Simulation summary

Task: estimate the r2SCAN+rVV10 result for ordered Ba0.5Sr0.5I2(100) surface (No. 19).
Answer: surface energy 0.28 J/m²

Task: estimate the r²SCAN result for the (01-11) surface of PbScIn9Hf(BO3)12 (P3).
Answer: surface energy 1.48 J/m²

Q: What does r²SCAN give for Hf22 Mg1 N16 O24 U1(001) surface (No. 1)?
A: The surface energy is 1.28 J/m².

Task: estimate the r2SCAN+rVV10 result for Bi3 In5 O1(101) surface (No. 140) (remark: perhaps lowered by a distortion).
Answer: surface energy 0.48 J/m²

Q: What does r²SCAN give for Ir15 La16 O48 Tl1(110) surface (No. 2) (remark: may be polar)?
A: The surface energy is 1.31 J/m².

Q: What does r2SCAN+U+rVV10 give for the (001) surface of Na3Co7O14 (Cm) (remark: may be polar)?
A: The surface energy is 1.14 J/m².

Task: estimate the r²SCAN result for Al2 O3(0001) surface (No. 194).
Answer: surface energy 1.81 J/m²
In the lab, Al2 O3 (phase not stated) shows a mean surface energy of 0.905 J/m² (face).

Q: What does r²SCAN give for Al1 Ni1 Pd4 Pt8(001) surface (No. 38)?
A: The surface energy is 1.83 J/m².